Simulation summary

ωB97M-V/SMD//B3LYP-D4 with no outer waters gives aqueous [TiO(C2H3NO2)(OH)2]²⁻ (distorted square pyramidal, singlet, ligand bound by 1 O on N and 1 carbonyl O; ligand, in any protonation state: acetohydroxamate) an intrinsic atomic orbital charge on Ti of 1.35 e, an intrinsic atomic orbital charge on the acetohydroxamate ligand of -1.30 e, an intrinsic atomic orbital charge on the oxo ligand of -0.91 e, a mean intrinsic atomic orbital charge per hydroxide ligand of -0.57 e and an intrinsic atomic orbital charge on the most positive H of 0.377 e.